* ordered Hf0.5Ti0.5NiCuGa (space group P-4m2), neutral gallium-on-titanium antisite defect, periodic cell with 32 atoms: DFT-PBEsol density of states within about 0.4 eV of the Fermi energy 0.471 states/eV per atom
* Mg5CdS6 (space group C2/m), (010) surface, 5.5 Å film: WC (remark: doubtful: it includes the strain energy of another functional's geometry) E_surf 1.21 J/m²
* Y2Pt4Ga3Si (space group C222), lead replacing gallium (4-fold site), 1 in every 9 substituted: DFT-PBEsol (remark: doubtful: it relaxed to a cell whose proportions differ from the given one's by over 8%) density of states within about 0.4 eV of the Fermi energy 0.448 states/eV per atom
* InAl2N2As (space group Cm), neutral nitrogen-on-arsenic antisite defect (next to 3 Al and 1 In), 36-atom cell, chemical potentials of the pure elements: DFT-r2SCAN defect formation enthalpy ΔH_f -2.09 eV
* Ag9In2Bi (space group P4/mmm), neutral indium self-interstitial, periodic cell with 24 atoms: r2SCAN+SOC density of states within about 0.4 eV of the Fermi energy 0.264 states/eV per atom
* Ba3La3YO9 (space group R3): DFT-HSE06 calculated electronic band gap 4.47 eV
* ordered RbCd0.5Zn0.5F3 (space group Fm-3m): DD-RSH-CAM calculated width of the largest electronic gap close to E_F 9.351 eV, calculated E_LUMO − E_HOMO 9.351 eV
* Nb6Mo (space group C2/m), (100) surface, 15.3 Å film: DFT-r2SCAN E_surf 2.44 J/m²
* TaIr2 (space group I4_1/amd): DFT-PBEsol bulk modulus 331 GPa
* CaV3O8 (space group C2/m), (110) facet, 9.3 Å thin film: r2SCAN+rVV10 electron affinity χ 4.69 eV
* TaCo2Ga (space group Fm-3m): BEEF-vdW net magnetization 0.50 μ_B/atom
* ReTe2, (001) film, about 13 Å thick: DFT-HSE06 calculated electronic band gap 0.00 eV